Simulation summary

| Formula | Symmetry | System | Method | Remark | Result |
|---|---|---|---|---|---|
| Hf5MoNi4 | P4/mmm | - | DFT-r2SCAN | - | density 12.46 g/cm³; average distance from each atom to its closest neighbor 2.755 angstrom; a 3.215 angstrom; lattice parameter c 15.76 angstrom; mean Ni-site bond distance (CN = 8) 2.759 angstrom |
| Ba2GaNbO6 | P4/mmm | -0.8% uniaxial strain along [100] | DFT-HSE06 | - | V/N 13.1 Å³/atom |
| AlPSiS | P3m1 | - | PET-OMAD-S+D3(BJ) (machine-learned potential) | without LO-TO splitting | ω_max(Γ) 518 cm-1 |
| TbRu4Au | F-43m | - | DFT-PBEsol | - | V/N 16.1 Å³/atom |
| Cd5MgS3Te3 | Cm | - | MACE-MPA-0 (machine-learned potential) | - | G_VRH 13.98 GPa; polycrystalline Young's modulus (Hill) 37.55 GPa; Poisson's ratio νH in the Hill approximation 0.343; longitudinal sound speed in the polycrystalline material 3.493 km/s; transverse sound velocity vt of the polycrystalline aggregate 1.707 km/s; elastic Debye temperature θD 182.2 K |
| AgCuZnSnTe4 | Aem2 | - | PET-OMAD-S (machine-learned potential) | - | transverse sound velocity vt of the polycrystalline aggregate 1.572 km/s; elastic Debye temperature θD 170.0 K |
| In2GaAl2BAs6 | P1 | Cm-ordered, unlike-pair fraction 30% | PBE0 | - | theoretical Eg 1.35 eV |
| CdInAlSe4 | I-4 | using the MgInAlSe4 cell parameters | DFT-HSE06 | - | theoretical Eg 2.41 eV |